Calculated properties

Within HISS, a selenium-on-zinc antisite defect (SeZn) in zincblende ZnSe [F-43m] (net spin 1 μB at charge +1 and 0 μB at charge 0) (remark: such values missed their lab check) is found to have a structural relaxation energy of the q = +1 state from the atomic positions of the q = 0 state of 0.42 eV, a Huang–Rhys factor in charge state +1, starting from the geometry of charge state 0 of 26, an effective phonon energy ħΩ in charge state +1, along the +1/0 configuration coordinate of 15 meV, a structural relaxation energy of the q = 0 state from the atomic positions of the q = +1 state of 0.59 eV, a Huang–Rhys factor in charge state 0, starting from the geometry of charge state +1 of 35 and an effective phonon energy ħΩ in charge state 0, along the +1/0 configuration coordinate of 16 meV.

Sn on Al's site in rhombohedral LaAlO3 [R-3c] (net spin 1 μB at charge 0 and 0 μB at charge -1) was studied in HSE06 hybrid DFT (remark: one charge is never the lowest (negative U); from an extrapolated curve; such barriers missed their lab check, and real ones can be far lower), where its electron capture barrier Eb (classical, CCD, initial charge state q = 0) equals 0.08 eV, its Marcus barrier for electron capture in charge state 0 equals 0.07 eV and its ΔEb for h⁺ capture (Marcus), initial charge state -1 equals 1.85 eV.

The sulfur–nitrogen complex (SO–NO) in wurtzite ZnO (charge 0, spin 1/2, about Cs symmetry, nucleus: Zn with 2 O at 1.95 Å, 1 N at 1.98 Å and 1 S at 2.26 Å, 1.98 Å from the atom with the most spin) was studied in DD-PBE0 on HSE06 geometries, where its quadrupole coupling constant of ⁶⁷Zn equals 17.7 MHz and its local spin population from Voronoi analysis equals 0.037 electrons.

One impact of a neutral 35 eV Ar atom on clean amorphous Al2O3 surface (incident along the normal, aimed at a point 0.1 Å from the highest Al atom, on a line that passes 0.10 Å from Al 0.5 Å below the top and 1.69 Å from O at the top, slab at 0 K) was studied in RPBE on r2SCAN geometries (remark: not checked against measurements; one trajectory, not a mean; a learned potential made the glass), where its reaction energy for initial slab + free projectile → relaxed slab + outgoing species at rest equals 0.29 eV.

Within harmonic transition-state theory on rev-vdW-DF2, the reaction CH4* → CH3* + H* on Si-terminated IrSi(011) (axes b < a < c) precovered with 10.2 F per nm² (1.57 nm² cell) (remark: this method missed its lab check on clean surfaces' barriers; the surface itself rearranges; the layer rearranges into a lower form than its reference; an adsorbed state may be short-lived; the layer has a lower arrangement that the search missed; the search may have missed a lower arrangement of the layer; may include a further rebuilding of the surface; the products may have a lower form, or attract; may be too fast, as any rise to the separated fragments isn't counted; a reactant or product has no intact minimum) is found to have a log10 of the reverse rate coefficient in s⁻¹ per surface site at 300 °C, for unit coverages of the reacting species of 10.1.

Sc–O bond cleavage by F⁻ in the scandium silicate cluster model Sc(OH)2(H2O)-OSi(OH)3 in aqueous solution (3 further explicit waters, etchant at 1 mol/L, a path on which the metal first binds the new group) was studied in ωB97M-V/C-PCM//B3LYP-D4 (remark: this method missed its lab check; includes the metal's uptake of water; the metal may hold too few waters; forms with a further bridge, which can be much lower, were left out), where its ΔG(separated reactants → product complex) at 25 °C equals -67.8 kJ/mol.

The etch step *Al + *NH2 + HCl(g) → *Al-Cl + NH3(g) (HCl turning NH2 into NH3; once the site has reacted with 1 HCl) on AlN(10-10), with one NH2 on each top Al and one H on each top N (0.93 nm² cell) was studied in HSE06-D3(BJ)//r2SCAN+rVV10 (remark: includes the relief of any strain from the step before), where its computed thin-slab E_gap incl. surface states after reaction and desorption of any volatile product equals 4.51 eV, its highest occupied orbital energy ε_HOMO of the slab relative to E_vac (post-step, any volatile product removed) equals -6.24 eV and its bottom of the slab's unoccupied states relative to vacuum at the end of the step, with any evolved gas removed equals -1.74 eV.

the reactant-side complex (gas-phase protolysis, Ta(CH3O)2(NH2)3 + NH3 → Ta(CH3O)(NH2)4 + CH3OH) (singlet) was studied in PBE0-D3(BJ)//ωB97X-D3(BJ) (remark: not checked against measurements), where its enthalpy change from the free reactants at 298 K equals -22.1 kJ/mol.

the third transition state in the aqueous cleavage of the Si-O bond of Si(OH)F2-OSi(OH)3 (a cluster model of SiO2) by H2F3⁻ (3 further explicit waters, etchant at 1 mol/L, associative path; at this point: Si-F forms and H transfer) was studied in B3LYP-D4/C-PCM, where its r(Si–O_leaving) equals 1.658 angstrom, its magnitude of the imaginary vibrational frequency equals 81 cm⁻¹, its r(Si–F, forming) equals 2.753 angstrom and its angle between the forming bond and the leaving-group bond equals 78 deg.

inward migration of atomic nitrogen at the (10-10) surface of ruthenium (the most weakly bound atom of an adsorbed layer of 4.3 N atoms/nm² (3 per cell), with the others left on the surface, from its most stable site on the surface to that up to 2.15 Å deep) was studied in r2SCAN+rVV10 + harmonic transition-state theory on rescaled rev-vdW-DF2 geometries and vibrations (remark: not checked against measurements), where its decadic logarithm of the 200 °C rate coefficient in s⁻¹ equals -4.4, its decadic logarithm of the 300 °C rate coefficient in s⁻¹ equals -1.4 and its decadic logarithm of the 400 °C rate coefficient in s⁻¹ equals 0.8.

Within r2SCAN meta-GGA, a Ga atom (with a share of the trapped electrons; neighbours O at 1.90, 1.93 and 1.96 Å; nearest metal Ga at 2.43 Å; 1.86 Å from the defect) at an O vacancy holding one H (charge -1; as H on metal; the missing O was bonded to 3 Ga; nearest metals Ga at 1.9 Å, Ga at 1.9 Å, Ga at 2.0 Å, Ga at 2.6 Å and Ga at 3.2 Å) in amorphous Ga2O3 (remark: a learned potential made the glass; metals trap two of the electrons) is found to have a defect-induced increase in the s-electron population of the atom's sphere of 0.14.

Within binary-encounter-Bethe (BEB) theory on Hartree-Fock orbitals with an ωB97M-V threshold, gaseous Se(NEtMe)2 (name: bis(ethylmethylamido)selenium) (remark: this method missed its lab check) is found to have a maximum total ionisation cross section by electron impact of 24.5 Å².

Within PBEsol on r2SCAN+rVV10 geometries, a freestanding (001)-oriented antipolar Pbca Hf0.5Zr0.5O2 thin film with a thickness of 6 cation layers (indexed on a 10.0 × 5.2 × 5.1 Å cell, Hf and Zr in alternate planes, with 2 × (O replaced by NH) on each face per 53 Å² cell) (remark: not checked against measurements; the bare film is only metastable) is found to have an energy per O-to-NH exchange on the clean film by reaction with NH3 and loss of H2O (products minus reactants) of 0.956 eV.

Within r2SCAN meta-GGA, a chlorine dopant on an oxygen site (ClO) in m-ZrO2 (on the O site with 3 Zr neighbours at a mean 2.09 Å, net spin 0 μB at charge +3 and 1 μB at charge +2, in a metastable form at charge +2) (remark: it has rearranged away from the named sites; the same atoms are lower as another defect; one charge is never the lowest (negative U); one charge would lose its carrier to a band; the host also self-traps holes; such energies were too low in their lab check) is found to have an optical ionization energy (vertical) for hole detrapping from charge +3 of 3.11 eV.

The reaction N(g) → N(surface) on N-covered Si(100) at 1.7 N atoms/nm², starting from the clean p(2×2) buckled-dimer surface (1.18 nm² cell) was studied in r2SCAN+rVV10 (remark: this method missed its lab check on metals; a rebuilt layer, which a real surface needn't reach), where its integral reaction energy at this coverage, averaged from zero coverage equals -6.06 eV.

Within r2SCAN meta-GGA, vacancy-mediated beryllium diffusion in hexagonal Re [P63/mmc] (on Re's site, paired with a vacancy of Re) (remark: not checked against measurements) is found to have a 3D migration barrier of 1.52 eV, a highest saddle-point energy for solute jumps, relative to the most stable solute–vacancy pair of 1.24 eV and a solute–vacancy binding energy (positive = attractive) of 0.13 eV.

An O atom (bonded to 2 Ga and 1 Zn; 3.15 Å from the defect) at an O vacancy holding one H (charge +1; as H on metal; the missing O was bonded to 3 Ga; nearest metals Ga at 1.7 Å, Ga at 2.3 Å, Ga at 2.5 Å, Ga at 2.9 Å and Ga at 3.3 Å) in amorphous Ga-Zn oxide (Ga:Zn = 5:1) was studied in LAK on r2SCAN geometries (remark: such values missed their lab check; a learned potential made the glass), where its ¹⁷O QCC (C_Q) equals 4.91 MHz.

Si3H8 adsorbed on Si-terminated NbSi2(10-12) precovered with 7.8 CH3O per nm² (1.53 nm² cell) was studied in optB88-vdW//rev-vdW-DF2 (remark: the same calculation in rev-vdW-DF2 missed its lab check on clean surfaces; the surface itself rearranges; an adsorbed state may be short-lived; it may split as it lands; it binds differently on the clean surface), where its adsorption energy difference from the bare surface (positive if weaker) equals 0.60 eV.

Cr on Si's site in Si2N2O [Cmc21] (charge +1, spin 1/2, about C1 symmetry, nucleus: Si with 1 O at 1.61 Å and 3 N at 1.71 to 1.76 Å, 3.07 Å from the atom with the most spin) was studied in HSE06 hybrid DFT, where its local spin population from Voronoi analysis equals 0.004 electrons, its site-projected net spin of s character (PAW sphere) equals 0.001 electrons, its Np↑ − Np↓ in the atom's PAW sphere equals 0.001 electrons and its d contribution to the site's PAW-sphere spin magnetisation equals 0.001 electrons.

The recoil ejection of H2O from the surface of a-HfO2 dosed with 7.5 HCl per nm², starting from the bare surface (kick along the outward normal to the group H2O as a whole, which has no covalent bonds to the surface and whose O lies 0.14 Å below the highest atom, 1.19 nm² cell at 0 K) was studied in r2SCAN meta-GGA (remark: a learned potential made the glass), where its mean d_O-H within the group before the kick equals 0.97 angstrom, its O-H distance at its nearest contact with the surface (before the kick) equals 1.58 Å, its initial net Bader charge of the group equals 0.03 e and its q(O) of the kicked atom (Bader partitioning, before recoil) equals -1.32 e.

Within DD-PBE0 on HSE06 geometries, the vacancy–oxygen complex (VN–ON) in wurtzite GaN [P63mc] (charge +1, spin 1/2, about Cs symmetry, nucleus: Ga with 3 N at 1.94 to 1.97 Å, 3.12 Å from the atom with the most spin, mean of 2 alike) is found to have a ⁶⁹Ga quadrupolar coupling constant CQ of 35.5 MHz and a local spin population from Voronoi analysis of 0.145 electrons.

the dissociation of adsorbed Si2H6 into adsorbed SiH3SiH2 and H on F-precovered Mo(110) (7.1 F atoms per nm²) (1.12 nm² cell) was studied in harmonic transition-state theory on RPBE//rev-vdW-DF2 (remark: the layer rearranges into a higher form than its reference, and a lower one may exist; an adsorbate has partly split; an adsorbed state may be short-lived; it may split as it lands), where its log10 k_fwd (s⁻¹) at 200 °C equals 11.5, its log10 k_fwd (s⁻¹) at 300 °C equals 11.9 and its log10 k_fwd (s⁻¹) at 400 °C equals 12.1.

A Zn atom (bonded to 4 O; 2.79 Å from the defect) at an O vacancy holding one H (charge -1; as H on metal; the missing O was bonded to 3 In and 1 Ga; nearest metals Ga at 1.6 Å, In at 1.8 Å, In at 2.3 Å, In at 2.7 Å and In at 3.4 Å) in a-InGaZnO (In:Ga:Zn = 3:1:1) was studied in r2SCAN meta-GGA (remark: not checked against measurements; a learned potential made the glass; metals trap two of the electrons, and in HSE06 such forms are almost never as stable as charge +1; without the cell's charged background, about 0.2 eV higher per unit of positive charge; with the core hole its sign may differ), where its initial-state contribution to the Zn 1s binding energy shift from the average over Zn atoms in the defect-free film equals 0.33 eV and its initial-state contribution to the Zn 1s binding energy shift, referenced to the same atom with no defect present equals 0.20 eV.

antipolar orthorhombic (Pbca) ZrO2 with Ti on 12.5% of the cation sites (clamped to the polar phase's (111) plane at -2% biaxial strain, in its own lowest orientation, one quasi-random Zr28Ti4O64 cell) was studied in r2SCAN+rVV10 (remark: not checked against measurements), where its minimum pseudocubic lattice parameter equals 4.959 angstrom, its second-longest pseudocubic lattice parameter equals 5.016 angstrom and its longest pseudocubic lattice constant equals 5.197 angstrom.